According to r2SCAN, NbMoCo2Si2 (space group Pmn2_1) (remark: the magnetic order is undecided) has a largest atomic moment of 0.27 μB, a magnetisation of 0.09 T, a size of the spin polarisation at Fermi level of 4 % and a lead of parallel spins over the best other order of 2 meV per magnetic atom. According to r2SCAN+rVV10, Ta10Se5S14 (space group R3) (remark: the magnetic order is undecided) has a largest atomic moment of 0.12 μB, a magnetisation of 0.00 T, a size of the spin polarisation at Fermi level of 41 % and a lead of parallel spins over the best other order of 0.0 meV per magnetic atom. At the r2SCAN level, Sr2Ru3O12 (space group I4_1/a) (remark: the magnetic order is undecided) shows a largest atomic moment of 0.60 μB, a magnetisation of 0.17 T, a size of the spin polarisation at Fermi level of 100 % and a lead of parallel spins over the best other order of 1 meV per magnetic atom. At the r2SCAN level, PaNF (space group R-3m) shows a largest atomic moment of 0.49 μB, a magnetisation of 0.00 T and a lead of parallel spins over the best other order of -32 meV per magnetic atom. According to r2SCAN, HfV3O6 (space group R3) (remark: the magnetic order is undecided) has a largest atomic moment of 1.72 μB and a magnetisation of 0.00 T. According to r2SCAN, Ti9Ru15Ge8 (space group P42/nnm) (remark: the magnetic order is undecided) has a largest atomic moment of 1.08 μB, a magnetisation of 0.00 T, a size of the spin polarisation at Fermi level of 0.00 % and a lead of parallel spins over the best other order of -2.9 meV per magnetic atom. According to r2SCAN+U, iron oxyfluoride (space group Pnma) has a largest atomic moment of 3.86 μB, a magnetisation of 0.00 T and a lead of parallel spins over the best other order of -222 meV per magnetic atom. Experimentally, FeOF (P42/mnm) has an ordered moment of 4.8 μB (for Fe, 4.2 K). At the r2SCAN level, TaSi2N4 (space group P-6m2) (remark: the magnetic order is undecided) shows a largest atomic moment of 0.29 μB, a magnetisation of 0.12 T, a size of the spin polarisation at Fermi level of 75 % and a lead of parallel spins over the best other order of 0.0 meV per magnetic atom.